{"compound": "α-Al2O3", "system": "Al vacancy neighboring Al-site Zn, charge -1, spin 3/2, about C1 symmetry, nucleus: O with 4 Al at 1.86 to 2.07 Å, 2.28 Å from the atom with the most spin", "method": "PBEsol on HSE06 geometries", "remark": "the ground state is unsure", "isotropic ¹⁷O hyperfine coupling a [MHz]": -7.61, "axial ¹⁷O hyperfine coupling b (A∥ = a + 2b) [MHz]": -7.65, "quadrupole coupling eQVzz/h of ¹⁷O [MHz]": 3.09, "net spin on the atom (in its Voronoi cell) [electrons]": 0.140}
{"compound": "monoclinic HfO2", "system": "O-site S neighboring O-site S, charge +1, spin 1/2, on the O site with 3 Hf at a mean 2.08 Å and the O site with 3 Hf at a mean 2.08 Å, about C1 symmetry, nucleus: O with 4 Hf at 2.08 to 2.27 Å, 6.97 Å from the atom with the most spin", "method": "hybrid DFT (HSE06)", "remark": "this charge is never the stable one", "isotropic ¹⁷O hyperfine coupling a [MHz]": -6.19, "axial ¹⁷O hyperfine coupling b (A∥ = a + 2b) [MHz]": -1.52, "quadrupole coupling eQVzz/h of ¹⁷O [MHz]": 0.84, "field-gradient asymmetry η": 0.86, "net spin on the atom (in its Voronoi cell) [electrons]": 0.009, "net s spin on the atom (in its PAW sphere) [electrons]": 0.001}